Calculations on an iron dopant on a hafnium site (Fe(Hf)) in hafnon (HfSiO4) (charge 0, spin 3, about C1 symmetry, nucleus: Fe with 6 O at 1.99 to 2.14 Å, part of the defect and with the most spin) with HSE06 (remark: transition-metal guests' couplings missed their lab check; the ground state is unsure; the orbital term is left out, and may be large) yield a ⁵⁷Fe hyperfine coupling constant A_1 (principal values A_1, A_2, A_3 in order of increasing magnitude) of -18.2 MHz, a principal value of A(⁵⁷Fe) with the middle absolute value of -18.7 MHz, a largest-magnitude principal component of A(⁵⁷Fe) of -18.8 MHz and a core-electron contribution to the iron-57 contact hyperfine constant of -25.6 MHz.